Calculated properties

## Rb3Cr2NpSe6 (space group C2/m)
r²SCAN+rVV10 shifted to the HSE06 gap results
n(0): 2.68
electronic dielectric constant: 7.20
refractive index at 589 nm: 2.07
Δn (long-wavelength limit): 0.449
double refraction for 589 nm light: 0.568
optical absorption edge at 1 μm⁻¹ (direct transitions only): 1.41 eV

## Ba13Au2 (space group P-1)
DFT-r2SCAN results
formation enthalpy: -0.23 eV atom⁻¹